Relaxed structures from a DFT study of interstitial O near the interface of amorphous HfO2 on amorphous InGaZnO4

They can include metastable forms and reference structures, such as a clean host or a free molecule. Learned potentials proposed many of the starting structures, and made any amorphous part.

A periodic cell (Ga20Hf40In20O161Zn20), relaxed in r2SCAN:
261
Lattice="11 0 0 0 11 0 0 0 26.3517" pbc="T T T"
O 7.85 0.995 0.061
O 5.917 8.419 0.089
In 1.598 9.304 0.22
O 4.231 5.722 0.437
O 5.124 0.074 0.472
O 9.667 5.607 0.644
O 3.307 8.256 0.671
In 9.498 2.173 0.894
Ga 1.173 4.097 0.864
O 0.096 5.635 0.872
Zn 5.203 1.995 0.984
O 10.94 8.031 1.135
Zn 6.952 7.558 1.538
O 7.614 9.713 1.481
O 7.051 5.447 1.692
In 4.759 9.523 1.782
In 9.65 9.586 1.919
O 0.723 10.295 1.867
Zn 7.228 0.538 2.034
In 1.93 0.986 1.951
O 0.75 2.728 2.101
O 3.692 2.111 2.278
O 1.947 5.196 2.251
In 3.597 6.554 2.257
O 6.606 2.376 2.358
Ga 0.605 6.749 2.411
O 8.649 7.479 2.497
O 9.216 0.849 2.644
Ga 8.736 5.541 2.559
O 9.205 3.69 2.692
Zn 6.073 4.142 2.757
O 5.309 7.723 2.771
O 3.189 10.39 2.887
O 1.914 7.81 3.068
Zn 3.018 3.654 3.151
O 5.872 10.779 3.398
O 4.548 4.869 3.575
O 10.444 5.94 3.626
Ga 1.555 9.585 3.606
Zn 4.272 0.845 3.756
Zn 8.107 2.436 3.82
In 0.13 3.891 3.817
O 10.345 9.331 3.97
O 1.233 0.591 4.121
O 7.752 5.883 4.471
In 10.2 0.431 4.613
In 9.134 7.657 4.59
In 5.786 7.12 4.7
O 1.981 3.913 4.782
Ga 6.835 10.331 4.875
O 3.647 6.827 4.964
O 6.806 3.187 5.1
O 7.256 8.59 5.074
O 8.174 0.63 5.241
O 10.222 2.651 5.208
O 3.757 1.681 5.404
O 2.031 9.396 5.46
In 3.644 4.843 5.64
Ga 7.292 4.759 5.873
In 2.02 0.626 6.106
Zn 5.429 2.135 6.095
Ga 3.003 8.011 6.173
O 5.978 0.07 6.349
O 5.694 5.63 6.296
O 9.934 7.537 6.513
O 10.965 10.773 6.519
O 4.748 8.464 6.755
Zn 0.407 8.827 6.798
Ga 10.667 3.072 6.948
Ga 7.75 0.986 7.083
O 8.34 4.908 7.393
O 0.08 4.783 7.466
O 1.83 7.438 7.454
Ga 4.874 10.136 7.5
O 1.019 1.942 7.632
O 3.301 4.517 7.644
Ga 9.763 6.11 7.614
O 6.472 2.239 7.733
Zn 5.601 6.973 7.731
O 3.139 10.727 7.716
O 9.206 2.185 7.757
O 8.469 10.617 8.091
Zn 1.741 5.623 8.152
In 10.409 0.424 8.46
O 7.24 7.279 8.694
O 0.595 9.564 8.849
In 7.828 3.47 8.929
O 5.751 10.417 9.069
Zn 2.056 2.295 9.175
Ga 4.231 4.545 9.314
O 4.555 6.449 9.277
O 10.28 6.702 9.342
In 7.58 9.205 9.271
Ga 2.376 10.008 9.269
Zn 5.536 1.409 9.449
O 3.963 2.685 9.566
O 6.129 4.48 10.037
O 3.66 8.912 9.973
O 2.42 5.427 10.142
Ga 10.907 8.362 10.089
O 2.182 0.48 10.303
O 7.215 1.968 10.293
O 10.117 0.965 10.427
Ga 3.177 7.167 10.546
O 9.054 3.985 10.58
In 6.366 6.605 10.562
O 9.286 9.067 10.623
Ga 9.655 5.709 10.783
O 1.379 2.776 10.958
O 1.411 7.941 11.08
O 6.502 8.789 11.097
Ga 4.937 9.873 11.067
O 5.105 0.696 11.319
In 8.339 0.653 11.379
Zn 0.675 0.646 11.572
In 3.425 1.848 11.581
O 8.212 6.452 11.621
Zn 6.779 3.344 11.711
Ga 1.73 4.428 11.663
O 0.014 5.232 11.92
O 4.57 6.767 11.891
O 3.542 3.934 12.126
In 9.877 3.254 12.453
In 8.6 8.465 12.573
O 0.293 9.986 12.572
O 4.209 9.437 12.727
O 7.959 2.189 12.898
Ga 4.497 5.239 12.886
Ga 1.073 8.365 12.966
O 8.129 10.526 13.063
O 10.819 1.599 13.206
O 6.22 4.545 13.157
O 2.696 1.043 13.344
O 2.015 6.721 13.444
O 10.408 7.512 13.374
Zn 5.499 8.235 13.384
O 1.23 3.96 13.581
Zn 7.788 5.809 13.716
O 7.197 7.62 13.8
O 9.399 4.625 14.002
Zn 10.303 10.767 13.968
Hf 0.229 5.743 14.133
Zn 3.341 10.343 14.152
Hf 1.482 2.167 14.463
Hf 7.48 1.019 14.648
O 4.263 5.533 14.71
O 1.878 8.9 14.725
O 5.703 2.309 15.072
Hf 2.995 7.15 15.243
O 4.694 8.251 15.222
Hf 5.69 4.274 15.39
O 9.036 10.951 15.43
O 0.731 0.377 15.525
O 8.483 2.416 15.738
O 7.345 5.27 15.716
O 6.124 10.912 15.706
O 2.925 2.67 15.849
O 1.647 5.669 15.82
O 0.151 2.87 15.908
O 10.202 6.048 15.925
O 3.448 10.756 16.062
Hf 9.192 4.321 16.243
Hf 4.561 1.337 16.539
Hf 10.077 1.245 16.608
O 7.536 8.328 16.687
Hf 5.778 9.118 16.672
Hf 1.328 9.77 16.676
O 10.836 8.319 17.041
O 2.419 7.873 17.111
O 5.395 4.284 17.326
Hf 0.616 6.461 17.427
Hf 1.77 3.385 17.477
O 10.85 4.32 17.697
O 5.095 7.441 17.815
O 10.47 10.639 17.814
Hf 9.018 8.901 17.921
O 8.274 4.65 18.01
O 5.891 1.505 18.067
Hf 6.633 6.091 18.092
O 9.324 2.029 18.315
O 3.492 2.3 18.274
O 2.265 10.265 18.323
O 1.052 1.905 18.528
O 2.093 5.189 18.546
O 5.09 9.924 18.501
O 7.956 10.494 18.527
O 8.052 7.314 18.966
Hf 3.512 8.512 18.979
Hf 5.28 3.253 19.204
O 10.569 6.167 19.22
Hf 9.726 3.846 19.357
Hf 9.605 0.47 19.642
Hf 2.566 0.866 19.628
O 5.745 5.372 19.641
O 1.617 7.804 19.634
Hf 6.267 0.176 19.71
O 9.918 8.929 19.881
O 6.94 2.817 20.222
O 4.634 1.312 20.378
Hf 1.305 5.785 20.36
O 0.478 0.191 20.569
Hf 9.223 6.975 20.614
O 4.189 7.591 20.623
O 2.974 9.944 20.585
O 0.428 4.018 20.678
O 8.725 4.987 20.693
O 9.692 2.229 20.772
O 4.112 3.838 20.771
O 8.03 0.194 20.905
Hf 0.769 9.156 20.99
O 2.279 1.971 21.339
O 5.949 9.833 21.37
Hf 4.534 5.722 21.561
O 0.055 7.053 21.669
Hf 0.393 2.213 21.855
Hf 7.588 3.729 21.919
O 7.937 7.762 21.919
O 2.43 5.943 21.99
O 6.353 5.3 22.199
Hf 4.121 9.212 22.242
Hf 4.141 2.327 22.303
Hf 7.84 9.77 22.366
O 10.021 9.576 22.485
O 2.004 8.688 22.551
O 4.069 0.191 22.802
O 6.17 2.518 22.918
O 4.945 7.365 23.107
O 4.061 4.267 23.211
O 8.785 2.731 23.322
O 8.503 5.268 23.285
O 0.61 0.784 23.416
Hf 1.386 6.984 23.441
O 0.463 3.357 23.534
Hf 7.056 6.746 23.562
O 8.433 0.086 23.958
O 7.04 8.832 24.021
O 3.223 2.029 24.219
Hf 10.332 10.426 24.312
Hf 9.771 4.224 24.408
O 10.814 6.08 24.443
O 3.839 9.255 24.503
O 6.065 0.321 24.569
Hf 7.287 1.964 24.596
O 2.775 6.359 24.706
O 0.541 8.64 24.845
Hf 4.082 0.212 24.852
O 5.745 5.764 24.897
Hf 1.224 1.977 25.006
Hf 4.084 4.304 25.184
Hf 4.409 7.395 25.337
O 8.114 6.753 25.401
O 5.552 2.982 25.706
O 8.266 3.537 25.709
Hf 7.203 9.994 25.737
Hf 9.961 7.344 25.792
O 9.214 9.299 25.773
O 10.741 0.773 25.868
O 10.861 3.303 26.023
O 2.343 0.367 26.127
O 2.431 3.473 26.086
Zn 7.076 5.031 26.157

A periodic cell (Ga20Hf40In20O161Zn20, charge -1, net moment 1 μB), relaxed in r2SCAN:
261
Lattice="11 0 0 0 11 0 0 0 26.3517" pbc="T T T"
O 7.866 1.005 0.062
O 5.914 8.424 0.074
In 1.562 9.302 0.257
O 5.065 0.099 0.482
O 4.17 5.724 0.457
O 0.714 6.044 0.457
O 9.624 5.63 0.686
O 3.296 8.274 0.652
Ga 1.182 4.263 0.779
In 9.551 2.227 0.908
Zn 5.164 2.01 0.986
O 10.822 8.144 1.171
Zn 6.913 7.566 1.544
O 7.575 9.738 1.463
O 7.039 5.472 1.672
In 4.741 9.524 1.775
In 1.897 1.03 1.935
O 0.706 10.34 1.881
Zn 7.207 0.576 2.004
O 0.661 2.748 1.988
In 9.593 9.637 1.951
Ga 0.583 6.759 2.24
O 3.669 2.102 2.296
In 3.53 6.527 2.287
O 6.548 2.384 2.388
O 1.896 5.063 2.397
Ga 8.789 5.566 2.44
O 8.573 7.51 2.533
O 9.195 0.851 2.64
O 9.169 3.693 2.683
Zn 6.064 4.181 2.707
O 5.26 7.713 2.763
O 3.167 10.384 2.883
O 1.875 7.799 3.005
Zn 3.029 3.616 3.221
O 5.868 10.773 3.391
O 10.45 5.962 3.512
O 4.552 4.869 3.592
Ga 1.527 9.582 3.577
Zn 4.259 0.82 3.747
In 0.171 3.924 3.746
Zn 8.086 2.478 3.811
O 10.334 9.355 3.989
O 1.228 0.634 4.115
O 7.725 5.902 4.514
In 10.195 0.469 4.596
In 9.121 7.65 4.572
In 5.792 7.097 4.673
O 1.97 3.847 4.871
Ga 6.834 10.332 4.867
O 3.63 6.831 4.959
O 7.236 8.592 5.092
O 8.173 0.631 5.24
O 10.232 2.698 5.166
O 6.83 3.176 5.152
O 3.77 1.662 5.402
O 2.001 9.396 5.436
In 3.624 4.853 5.657
Ga 7.274 4.772 5.894
In 2.01 0.655 6.086
Zn 5.433 2.138 6.087
Ga 2.986 8.024 6.158
O 5.659 5.623 6.315
O 5.984 0.077 6.351
O 9.933 7.543 6.496
O 10.96 10.803 6.512
O 4.72 8.481 6.758
Zn 0.389 8.852 6.761
Ga 10.682 3.1 6.902
Ga 7.75 1.006 7.067
O 8.32 4.937 7.418
O 0.069 4.802 7.476
O 1.819 7.461 7.453
Ga 4.861 10.156 7.486
O 1.016 1.967 7.624
Ga 9.753 6.127 7.608
O 6.465 2.241 7.746
O 9.211 2.213 7.726
O 3.278 4.526 7.667
Zn 5.585 6.995 7.717
O 3.123 10.744 7.699
O 8.463 10.655 8.109
Zn 1.729 5.649 8.151
In 10.411 0.461 8.446
O 7.225 7.307 8.684
O 0.582 9.587 8.841
In 7.835 3.473 8.921
O 5.729 10.426 9.067
Zn 2.059 2.327 9.16
Ga 4.231 4.563 9.314
O 4.551 6.467 9.278
O 10.267 6.725 9.34
In 7.568 9.229 9.261
Ga 2.364 10.025 9.251
Zn 5.54 1.422 9.444
O 3.965 2.701 9.569
O 6.127 4.495 10.038
O 3.643 8.928 9.969
Ga 10.896 8.386 10.078
O 2.416 5.448 10.152
O 2.181 0.497 10.29
O 7.22 1.979 10.294
O 10.12 0.992 10.419
In 6.364 6.622 10.548
Ga 3.171 7.184 10.543
O 9.043 4 10.586
O 9.275 9.091 10.62
Ga 9.651 5.723 10.777
O 1.381 2.797 10.948
Ga 4.929 9.891 11.05
O 1.397 7.954 11.073
O 6.494 8.804 11.092
O 5.104 0.711 11.315
In 8.348 0.66 11.372
Zn 0.678 0.659 11.56
In 3.423 1.863 11.569
O 8.209 6.469 11.613
Zn 6.79 3.359 11.703
Ga 1.729 4.446 11.663
O 0.007 5.246 11.916
O 4.57 6.782 11.89
O 3.538 3.945 12.132
In 9.88 3.266 12.448
In 8.594 8.477 12.567
O 0.289 9.998 12.561
O 4.202 9.451 12.712
O 7.966 2.198 12.895
Ga 4.503 5.249 12.878
Ga 1.067 8.375 12.956
O 8.123 10.536 13.057
O 10.823 1.609 13.196
O 6.225 4.555 13.152
O 2.693 1.054 13.332
O 2.009 6.729 13.431
O 10.402 7.526 13.376
Zn 5.493 8.246 13.365
O 1.222 3.971 13.575
Zn 7.786 5.821 13.717
O 7.19 7.63 13.792
O 9.395 4.636 13.998
Zn 10.312 10.779 13.965
Hf 0.223 5.754 14.131
Zn 3.342 10.355 14.141
Hf 1.485 2.177 14.456
Hf 7.484 1.025 14.641
O 4.264 5.541 14.702
O 1.877 8.909 14.71
O 5.705 2.314 15.06
Hf 2.995 7.159 15.229
O 4.692 8.263 15.205
Hf 5.689 4.278 15.383
O 9.042 10.96 15.42
O 0.736 0.386 15.514
O 8.485 2.421 15.735
O 7.342 5.277 15.715
O 6.125 10.915 15.691
O 2.926 2.682 15.839
O 1.645 5.68 15.805
O 0.149 2.876 15.895
O 10.2 6.051 15.926
O 3.447 10.769 16.049
Hf 9.195 4.323 16.243
Hf 4.564 1.344 16.532
Hf 10.083 1.25 16.606
O 7.549 8.342 16.66
Hf 5.786 9.117 16.658
Hf 1.33 9.775 16.666
O 10.843 8.32 17.027
O 2.425 7.877 17.093
O 5.391 4.271 17.316
Hf 0.625 6.466 17.425
Hf 1.77 3.382 17.473
O 10.847 4.309 17.696
O 5.105 7.434 17.791
O 10.475 10.634 17.798
Hf 9.022 8.899 17.908
O 8.271 4.641 18.005
O 5.891 1.498 18.055
Hf 6.632 6.078 18.085
O 9.321 2.017 18.312
O 3.491 2.298 18.266
O 2.272 10.261 18.308
O 1.051 1.886 18.498
O 2.093 5.189 18.532
O 5.098 9.915 18.484
O 7.959 10.49 18.512
O 8.049 7.312 18.948
Hf 3.517 8.508 18.971
Hf 5.285 3.243 19.205
O 10.563 6.169 19.199
Hf 9.723 3.83 19.36
Hf 9.61 0.454 19.638
Hf 2.573 0.856 19.621
O 5.744 5.361 19.628
O 1.617 7.801 19.604
Hf 6.271 0.165 19.707
O 9.91 8.936 19.868
O 6.949 2.812 20.21
O 4.64 1.303 20.365
Hf 1.296 5.78 20.353
O 0.49 0.178 20.552
Hf 9.22 6.969 20.6
O 4.187 7.577 20.604
O 2.989 9.939 20.567
O 0.429 4.009 20.655
O 8.727 4.981 20.69
O 9.707 2.208 20.762
O 4.118 3.826 20.769
O 8.033 0.186 20.895
Hf 0.772 9.143 20.98
O 2.285 1.962 21.324
O 5.956 9.822 21.349
Hf 4.518 5.717 21.565
O 0.059 7.067 21.631
Hf 0.401 2.183 21.857
Hf 7.576 3.724 21.929
O 7.949 7.752 21.914
O 2.419 5.934 21.976
O 6.336 5.296 22.187
Hf 4.129 9.209 22.242
Hf 4.145 2.318 22.309
Hf 7.854 9.762 22.364
O 2.01 8.684 22.528
O 10.031 9.579 22.481
O 4.086 0.185 22.794
O 6.169 2.509 22.913
O 4.942 7.355 23.088
O 4.059 4.256 23.212
O 8.785 2.714 23.309
O 8.455 5.233 23.277
O 0.619 0.777 23.415
Hf 1.387 6.986 23.446
O 0.475 3.349 23.506
Hf 7.044 6.744 23.556
O 8.436 0.074 23.953
O 7.018 8.833 23.994
O 3.22 2.014 24.207
O 10.768 6.079 24.312
Hf 10.338 10.41 24.325
Hf 9.779 4.217 24.375
O 3.849 9.248 24.479
O 6.065 0.318 24.589
Hf 7.29 1.96 24.614
O 2.797 6.343 24.663
Hf 4.075 0.203 24.86
O 5.74 5.776 24.927
O 0.573 8.621 24.853
Hf 1.229 1.998 25.013
Hf 4.091 4.307 25.192
O 8.136 6.761 25.354
Hf 4.391 7.4 25.351
O 5.549 2.973 25.701
O 8.282 3.534 25.699
O 9.219 9.274 25.737
Hf 7.238 9.981 25.722
O 10.716 0.822 25.848
Hf 10.021 7.259 25.819
O 10.89 3.389 25.984
O 2.316 0.361 26.108
O 2.458 3.455 26.104
Zn 7.17 5.085 26.133

A periodic cell (Ga20Hf40In20O161Zn20, charge +1, net moment 1 μB), relaxed in HSE06:
261
Lattice="11 0 0 0 11 0 0 0 26.3517" pbc="T T T"
O 6.309 7.664 0.04
O 7.862 1.042 0.051
In 1.74 9.307 0.213
O 4.921 0.253 0.524
O 4.297 5.666 0.459
Ga 0.937 4.356 0.708
O 3.417 8.215 0.742
In 9.499 2.192 0.854
O 10.439 5.634 0.936
Zn 5.204 2.105 1.04
O 0.22 7.999 1.082
O 7.66 9.708 1.443
O 7.24 5.449 1.766
In 4.761 9.68 1.843
O 0.768 10.327 1.818
In 1.905 1.065 1.914
O 1.947 5.467 1.895
Zn 7.083 7.587 1.863
In 9.739 9.604 1.862
Zn 7.268 0.578 2.012
O 0.865 2.922 2.02
O 3.646 2.195 2.257
O 6.651 2.448 2.346
Ga 9.051 5.501 2.295
Ga 0.631 6.759 2.407
O 8.908 7.481 2.4
In 3.609 6.748 2.471
O 9.256 0.817 2.59
O 9.268 3.634 2.646
O 5.385 7.88 2.822
Zn 2.939 3.844 2.873
Zn 6.204 4.231 2.946
O 3.162 10.47 2.904
O 1.879 7.855 3.184
O 4.511 4.945 3.444
O 5.864 10.908 3.362
O 10.505 5.893 3.644
Ga 1.526 9.656 3.599
Zn 4.219 0.975 3.742
Zn 8.116 2.478 3.834
In 0.139 3.834 3.821
O 10.384 9.359 3.929
O 1.198 0.67 4.103
In 10.185 0.434 4.606
O 2.024 4.122 4.577
O 7.698 6.083 4.587
In 9.202 7.646 4.557
In 5.857 7.31 4.82
Ga 6.857 10.46 4.818
O 3.723 6.914 4.861
O 7.37 8.75 4.934
O 6.744 3.363 5.01
O 8.168 0.768 5.208
O 10.228 2.659 5.221
O 3.736 1.731 5.43
O 2.046 9.476 5.442
In 3.672 4.9 5.536
Ga 7.264 4.877 5.906
In 2.011 0.642 6.098
Zn 5.422 2.212 6.086
Ga 3.012 8.065 6.078
O 5.983 0.128 6.302
O 5.64 5.696 6.297
O 9.953 7.526 6.494
O 10.949 10.77 6.498
O 4.784 8.505 6.66
Zn 0.42 8.82 6.793
Ga 10.643 3.065 6.971
Ga 7.742 1.009 7.092
O 1.872 7.425 7.339
O 0.083 4.778 7.443
O 8.335 4.914 7.405
Ga 4.885 10.178 7.443
O 3.337 4.538 7.546
O 1.006 1.933 7.611
Ga 9.774 6.103 7.601
O 6.482 2.281 7.694
O 3.139 10.707 7.691
O 9.197 2.186 7.781
Zn 5.522 7.005 7.757
O 8.449 10.605 8.046
Zn 1.771 5.616 8.074
In 10.386 0.386 8.436
O 7.17 7.312 8.69
O 0.603 9.524 8.828
In 7.798 3.478 8.937
O 5.752 10.429 9.008
Zn 2.03 2.261 9.174
Ga 4.208 4.542 9.261
O 4.501 6.449 9.272
O 10.24 6.673 9.343
In 7.55 9.22 9.263
Ga 2.382 10 9.252
Zn 5.498 1.394 9.457
O 3.936 2.692 9.545
O 6.104 4.498 9.999
O 3.631 8.907 10.015
O 2.399 5.393 10.101
Ga 10.892 8.334 10.071
O 2.148 0.468 10.274
O 7.173 1.965 10.283
O 10.09 0.9 10.393
O 8.994 3.968 10.622
In 6.323 6.617 10.553
Ga 3.148 7.137 10.553
O 9.266 9.028 10.589
Ga 9.614 5.692 10.795
O 1.353 2.75 10.952
O 1.384 7.893 11.069
O 6.474 8.79 11.077
Ga 4.9 9.836 11.124
O 5.023 0.662 11.293
In 8.328 0.689 11.374
Zn 0.645 0.602 11.555
In 3.379 1.846 11.574
Ga 1.698 4.408 11.627
O 8.164 6.445 11.612
Zn 6.79 3.371 11.7
O 10.992 5.206 11.904
O 4.54 6.735 11.874
O 3.478 3.917 12.152
In 9.867 3.243 12.479
In 8.578 8.453 12.532
O 0.283 9.939 12.56
O 4.233 9.411 12.801
O 7.935 2.176 12.895
Ga 4.457 5.223 12.884
Ga 1.039 8.312 12.956
O 8.083 10.511 13.007
O 10.769 1.554 13.184
O 6.181 4.534 13.153
O 2.632 1.01 13.313
O 10.375 7.476 13.349
O 1.998 6.688 13.445
Zn 5.526 8.267 13.513
O 1.145 3.906 13.588
Zn 7.753 5.809 13.728
O 7.232 7.645 13.834
Zn 10.276 10.716 13.948
O 9.376 4.609 13.991
Hf 0.216 5.721 14.125
Zn 3.251 10.317 14.148
Hf 1.421 2.112 14.456
Hf 7.426 0.961 14.624
O 4.251 5.506 14.712
O 1.837 8.841 14.741
O 5.66 2.248 15.065
Hf 2.979 7.123 15.262
O 4.707 8.192 15.336
Hf 5.667 4.227 15.385
O 8.967 10.88 15.384
O 0.663 0.3 15.515
O 8.44 2.348 15.719
O 7.336 5.195 15.686
O 6.09 10.815 15.716
O 2.872 2.605 15.831
O 1.637 5.651 15.819
O 0.098 2.777 15.93
O 10.196 5.999 15.914
O 3.346 10.723 16.057
Hf 9.181 4.26 16.194
Hf 4.521 1.248 16.506
Hf 10.005 1.143 16.573
Hf 1.3 9.707 16.703
Hf 5.832 9.026 16.777
O 7.5 8.018 16.94
O 2.395 7.832 17.131
O 10.801 8.237 17.137
O 5.383 4.265 17.322
Hf 0.595 6.386 17.441
Hf 1.755 3.326 17.462
O 10.871 4.313 17.651
O 10.459 10.577 17.817
O 5.086 7.389 17.918
O 5.845 1.439 18.03
O 8.303 4.597 17.968
Hf 6.745 6.093 18.133
Hf 9.034 8.727 18.132
O 3.469 2.251 18.237
O 9.329 1.96 18.304
O 2.243 10.213 18.348
O 2.091 5.12 18.543
O 5.091 9.894 18.523
O 1.031 1.934 18.621
O 7.945 10.371 18.56
Hf 3.54 8.467 19.012
Hf 5.221 3.184 19.115
O 8.114 7.155 19.199
Hf 9.809 3.76 19.302
O 10.574 6.09 19.326
Hf 9.649 0.397 19.631
Hf 2.545 0.809 19.637
Hf 6.299 0.214 19.739
O 5.843 5.262 19.692
O 1.661 7.729 19.678
O 9.96 8.899 19.973
O 6.821 2.473 20.169
O 4.542 1.233 20.35
Hf 1.365 5.729 20.363
O 0.498 0.143 20.59
O 8.63 4.748 20.567
O 2.986 9.896 20.605
O 4.144 3.8 20.725
O 0.423 3.986 20.707
O 4.267 7.572 20.677
O 9.677 2.173 20.767
O 8.097 0.135 20.915
Hf 9.241 6.663 20.911
Hf 0.785 9.093 21.004
O 2.26 1.956 21.343
Hf 4.658 5.665 21.523
O 5.981 9.892 21.452
Hf 7.491 3.525 21.735
O 0.15 6.979 21.747
Hf 0.377 2.197 21.842
O 7.869 7.771 21.876
O 2.544 5.912 21.966
Hf 4.151 9.218 22.249
Hf 4.107 2.262 22.253
O 6.471 5.196 22.299
Hf 7.903 9.736 22.369
O 10.081 9.522 22.541
O 2.055 8.647 22.561
O 4.037 0.201 22.836
O 6.116 2.397 22.866
O 8.919 5.636 22.892
O 4.103 4.234 23.106
O 5.099 7.397 23.173
O 8.614 2.912 23.296
O 0.645 0.793 23.43
Hf 1.518 6.935 23.424
O 0.339 3.349 23.506
Hf 7.21 6.704 23.575
O 8.532 0.052 24.003
O 7.315 8.725 24.116
O 3.269 2.115 24.273
Hf 9.676 4.388 24.339
Hf 10.453 10.393 24.319
O 3.789 9.257 24.497
O 6.108 0.281 24.615
Hf 7.192 2.036 24.614
O 0.083 5.998 24.587
O 2.946 6.29 24.704
Hf 4.092 0.232 24.887
O 5.756 5.655 24.935
O 0.643 8.589 24.859
Hf 1.174 2.062 24.998
Hf 4.028 4.236 25.035
O 8.48 6.275 25.294
Hf 4.501 7.428 25.279
O 5.555 2.987 25.676
O 8.255 3.566 25.679
Hf 7.454 10.074 25.694
O 10.719 0.849 25.86
Hf 10.172 7.258 25.852
O 9.39 9.237 25.867
O 10.765 3.378 25.953
O 2.283 3.674 25.976
O 2.291 0.383 26.066
Zn 7.043 4.979 26.255
O 5.742 8.978 26.292
